DFT results

[r2SCAN] β-Si3N4, Os_Si, net charge 0 e: average net Bader charge of 2 nitrogen atoms at a distance of 3.3 Å from the defect centre = -2.31 e, average net Bader charge of 2 silicon atoms at a distance of 3.3 Å from the defect centre = 3.08 e, average net Bader charge of 2 silicon atoms at a distance of 3.6 Å from the defect centre = 3.08 e
[r2SCAN] AlN, Si_Al, charge -1, atom: N with 1 Si at 1.80 Å and 3 Al at 1.86 to 1.98 Å, 1.8 Å from the defect: net Bader charge on N in the ground state = -2.38 e, Δq_Bader(N) relative to the pristine bulk = 0.02 e
[r2SCAN] GaN, F_i–V_Ga center, charge -2, atom: N with 1 F at 1.47 Å and 3 Ga at 1.95 to 1.96 Å, 1.5 Å from the defect: net Bader charge on N in the ground state = -0.83 e, Δq_Bader(N) relative to the pristine bulk = 0.78 e
[r²SCAN on r²SCAN+rVV10 geometries] α-cristobalite SiO2(101) with 2.4 OSiMe3 and 2.4 OH per nm², N atom (in C4H12N2Sn, which has no bond to the surface; bonded to 2 C and Sn; one of 2 alike) of reacted Sn(NMe2)4 (split into C4H12N2Sn (with no bond to the surface), C2H6N (on Si) and C3H9N (with CH3 from the slab, with no bond to the surface)), coverage 0.61 per nm² (remark: one of several forms of this termination; other products may be lower): net Bader charge of the nitrogen atom in the ground state = -1.31 e, net Bader charge of the core-ionized nitrogen atom, core-hole charge included = -1.20 e, increase in the adsorbate's Bader electron population with the core hole (an overestimate of the charge transfer) = 0.12, range of initial-state N 1s core-level shifts among like atoms (max − min) = 0.08 eV